Calculated properties

Ga2Te5 in #12 / r2SCAN+rVV10 / computed Kane energy parameter of the lowest vertical band-to-band transition 0.11 eV